Simulation summary

| Compound | Symmetry | Case | Theory | Lattice thermal conductivity (a) [W/(m K)] | Lattice thermal conductivity (b) [W/(m K)] | Lattice thermal conductivity (c) [W/(m K)] |
|---|---|---|---|---|---|---|
| YAg2InO4 | P-3m1 | at 600 K | r²SCAN | 4.9 | 4.9 | 6.3 |
| ordered Mg0.75Zn0.25O | Cmmm | calculated at 300 K | r²SCAN | 19 | 17 | 22 |